Calculated properties

trigonal cobalt nickel tungsten phosphide CoNiW$_{2}$P$_{4}$ in P$\bar{3}$m1, (11$\bar{2}$0) surface, 8.2 Å thick layer / HSE06 hybrid DFT / mean density of states in a window of roughly ±0.2 eV centred on E$_{F}$ 0.385 states/eV per atom